Calculated properties

Task: estimate the r²SCAN+rVV10//rev-vdW-DF2 result for the SiH₂I₂* → SiH₂I* + I* step on Si-terminated NbSi₂(10-12) at a CH₃O precoverage of 7.8 nm⁻² (slab cell with a surface area of 1.53 nm²) (remark: the same calculation in rev-vdW-DF2 missed its lab check on clean surfaces' barriers; the surface itself rearranges; the layer rearranges into a higher form than its reference, and a lower one may exist; an adsorbed state may be short-lived; the saddle has no imaginary mode on a rigid slab).
Answer: E_a,rev (from separately adsorbed products) 2.02 eV

Q: What does r²SCAN+rVV10//rev-vdW-DF2 give for the reaction CO₂* → CO* + O* on Mo(321) precovered with 9.0 CO per nm² (slab cell with a surface area of 1.11 nm²) (remark: the same calculation in rev-vdW-DF2 missed its lab check on clean surfaces' barriers; the surface itself rearranges; the layer rearranges into a lower form than its reference; the layer rearranges into a higher form than its reference, and a lower one may exist; the layer has a lower arrangement that the search missed; the barrier may be far too high, as the path may not begin at the reactant's lowest pose; the search may have missed a lower arrangement of the layer)?
A: The E_a,rev (from separately adsorbed products) is 1.40 eV.

Task: estimate the r²SCAN+rVV10//rev-vdW-DF2 result for the reaction O2* → 2 O* on Ru(10-15) precovered with 1.2 dmpd per nm² (1.69 nm² cell, dmpd: 2,4-dimethylpentadienyl) (remark: the same calculation in rev-vdW-DF2 missed its lab check on clean surfaces' barriers).
Answer: E_a,rev (from separately adsorbed products) 3.86 eV

Q: What does rev-vdW-DF2 give for the surface reaction SiH₃CH₃* → CH₃* + SiH₃* on CoSi(100) (Co/Si termination) precovered with 0.6 iPr-dad/nm² (1.56 nm² cell, iPr-dad: 1,4-diisopropyl-1,4-diazabutadiene) (remark: this method missed its lab check on clean surfaces' barriers; the barrier may be too high, as the path starts above the reactants' lowest state)?
A: The E_a,rev (from separately adsorbed products) is 1.45 eV and the transition-state level on the energy profile, with the gas-phase reactant as zero is -0.03 eV.

Task: estimate the rev-vdW-DF2 result for the reaction SiCl4* → SiCl3* + Cl* on Si-terminated Mo3Si(110) precovered with 8.9 C per nm² (1.35 nm² cell) (remark: this method missed its lab check on clean surfaces' barriers; the surface itself rearranges; an adsorbed state may be short-lived; may include a further rebuilding of the surface; a lower path may have been missed).
Answer: E_a,rev (from separately adsorbed products) 1.72 eV